Computed values

Within r2SCAN+rVV10, the reaction ZnEt2 → ZnEt* + Et* (dissociative adsorption) on unpassivated Ta(110) surface (1.23 nm² slab cell) is found to have a Bader charge of the reacting Ta atom at the transition state of 0.39 e, a Bader charge of the reacting Zn atom at the transition state of 0.26 e and a Bader charge of the reacting C atom at the transition state of -0.46 e.